Simulation summary

PBEsol ΔSCF on r2SCAN+rVV10 geometries gives an N atom (in a molecule with no bond to the surface; bonded to 2 C and Zr; one of 4 alike) of intact adsorbed Zr(NMe2)4 on amorphous SiO2 with 4.1 Si-CH3 groups/nm² (surface coverage 0.69 nm⁻²) (remark: not checked against measurements; one small patch, and a learned potential made the glass) a ΔE_b(N 1s) vs. gas-phase Zr[N(CH3)2]4 (N bonded to 2 C and Zr) of -0.71 eV.